First-principles data

G₀W₀@r2SCAN (with r2SCAN's spin-orbit coupling added) predicts that MoSiP4 [#160] has a calculated G0W0+SOC direct band gap of 0.73 eV and a calculated energy of the minimum direct gap above Eg in G₀W₀ with SO coupling of 0.14 eV.